DFT results

[DFT-PBEsol] rhombohedral Hf2Zr2NbN5 (R3m, #160), titanium at the zirconium position (site 2 of 2), with 16.7% titanium: density of electronic states g(E) within roughly 0.4 eV on either side of the Fermi level = 0.354 states/eV per atom
[DFT-r2SCAN] orthorhombic tridymite (SiO2) (C222_1, #20), (110) face, thickness t = 4.4 Å: ionization potential (IP) = 8.76 eV [experimental value: SiO2 (amorphous): ionisation energy = 9.4 eV]
[DFT-r2SCAN] trigonal TiZr3SSe7 (P3m1, #156), antimony at the selenium position (site 5 of 7), site fraction 1/21: density of electronic states g(E) within roughly 0.4 eV on either side of the Fermi level = 0.279 states/eV per atom
[DFT-PBEsol] Ta6AuAg (Pm-3), Pd substituting for Ag, 1 in 4: a-axis lattice constant = 5.174 angstrom, doped-site bond distance d_avg, averaged over the 12 nearest neighbours = 2.877 angstrom, volume change per atom = -0.337 %
[DFT-PBEsol] monoclinic Y3InGa2N6 (Cm, #8): volume per atom = 12.5 Å³ per atom
[HSE06@PBE] (10-10)-oriented wurtzite Si0.5Ge0.5 surface (P6_3mc, #186), 10.2 Å thick hydrogen-passivated film: theoretical minimum vertical band gap = 1.471 eV
[DFT-PBE] CdZn5O6 (P3m1), neutral Li interstitial, 36-atom cell: largest host-atom relaxation distance = 0.194 angstrom
[DFT (LDA)] (100)-oriented tetragonal PdZnAl4 surface (I422, #97), thickness t = 12.4 Å (remark: doubtful: it includes the strain energy of another functional's geometry): specific surface energy = 1.29 J m⁻²
[DFT-r2SCAN] monoclinic IrPt3Si4 (Pm, #6), gallium at the silicon position (site 1 of 4), with 25% gallium: density of electronic states g(E) within roughly 0.4 eV on either side of the Fermi level = 0.167 states/eV per atom
[DFT-PBE] (11-20)-oriented trigonal Ga2AlN3 surface (P3m1, #156), thickness t = 4.8 Å: electron affinity (EA) = 4.13 eV
[DFT-r2SCAN] monoclinic Sn2Ge2Te3Se (Cm, #8): mass density = 5.967 g/cm^3, average nearest-neighbor distance = 2.849 angstrom, a-axis lattice constant = 15.13 angstrom, unit-cell parameter b = 4.269 angstrom, c-axis lattice parameter = 7.373 angstrom, β (conventional cell) = 99.14 °
[PBE+D3(BJ)] tetragonal LiO4I (I4_1/a, #88), freestanding sheet, 5L: average nearest-neighbor distance = 1.840 angstrom, z_max − z_min of the atomic positions = 14.35 angstrom, average layer-to-layer distance = 3.050 angstrom